Computed values

r2SCAN+rVV10 run on Si(100)-(2×1), OH + H on every dimer, non-alternating (all OH on the same side of the dimer row), reaction O-H* + GaMe3 → O-GaMe2* + CH4 (first ligand exchange), 1.18 nm² surface cell (remark: this method missed its lab check on barriers; includes a rearrangement after desorption) finished: overall energy barrier including desorption (largest rise from any state to a later one) = 0.87 eV